With DFT (r2SCAN), we obtain for CeMnH5 (space group Cmcm, No. 63) a colour CIELAB (L*) of 56, a colour CIELAB (a*) of -3, a colour CIELAB (b*) of -3 and a colour CIELAB (C*) of 5. With DFT (r2SCAN), we obtain for Ba2PdAu3Ga4 (space group P-4m2, No. 115) a theoretical band gap of 0.00 eV. With DFT (r2SCAN), we obtain for PdAu2Sn2Sb2 (space group C2/m, No. 12) a volume of 23.3 Å³/atom. With r2SCAN+rVV10, we obtain for K2Ge3Cl8 (space group C2/m) a mean electron effective mass of 0.72 m_e. Calculations on Pt4GaSi (space group P4/mmm) with DFT (r2SCAN) yield a mean interband ε2 from 800 to 2500 nm of 29. Calculations on ScZr2Co2 (space group P4/mbm, No. 127) with DFT (r2SCAN) yield a net magnetic moment of 0.00 μB/atom. With DFT (r2SCAN), we obtain for Sc3SnB (space group Pm-3m, No. 221) an electrons per atom (filled shells, Sc 3d) of 1.8, a band centre from the Fermi level (filled shells, Sc 3d) of -1.64 eV, an electrons per atom (filled shells, Sn 5s) of 1.5, a band centre from the Fermi level (filled shells, Sn 5s) of -7.35 eV, an electrons per atom (filled shells, Sn 5p) of 3.5 and a band centre from the Fermi level (filled shells, Sn 5p) of -2.07 eV. Calculations on Tl2LaPuSe4 (space group P2/m) with r2SCAN+rVV10 yield an electron mass (along b) of 8.6 m_e. With r2SCAN+rVV10, we obtain for C18H48GeSi4 (space group R3) a hole mass (in the ab plane) of 18 m_e and a hole mass (along c) of 12 m_e. Calculations on HfNb2Sb (space group Cmcm, No. 63) with DFT (r2SCAN) yield a wavelength (dip in reflectance) of 490 nm and a reflectance (dip in reflectance) of 48 %. Calculations on Mg2Pd4InSb (space group R-3m) with DFT (r2SCAN) yield a wavelength (dip in reflectance) of 520 nm and a reflectance (dip in reflectance) of 29 %. With hybrid DFT (HSE06), we obtain for RbKPdH2 (space group I4mm, No. 107) a theoretical least direct gap of 2.03 eV and a theoretical band gap with spin-orbit coupling of 1.62 eV. With DFT (r2SCAN), we obtain for BaIrV2O8 (space group P-3) a largest spin moment within a sphere of 0.45 μB. Calculations on La4SbSe2S (space group Imma, No. 74) with r2SCAN+rVV10 yield a mean Bader charge (La) of 1.56 e, a mean Bader charge (Sb) of -1.69 e, a mean Bader charge (Se) of -1.50 e and a mean Bader charge (S) of -1.57 e. With r2SCAN+rVV10 shifted to the HSE06 gap, we obtain for K2Zn2MnTe4 (space group C2/m) a refractive index at long wavelengths of 2.52, an electronic permittivity of 6.37, a refractive index at 589 nm of 2.75, a birefringence at long wavelengths of 0.132, a birefringence at 589 nm of 0.196 and an onset of direct absorption at 1 per μm of 2.68 eV. Calculations on GaV2S4 (space group Imm2, No. 44) with DFT (r2SCAN) yield a formation energy of -0.90 eV/atom.